Simulation summary

- Ti2MoAl2 (C2/m, no. 12): DFT-r2SCAN atomic volume 15.9 Å3/atom
- Nd2SiO5 (P21/c): DFT-r2SCAN atomic volume 13.8 Å3/atom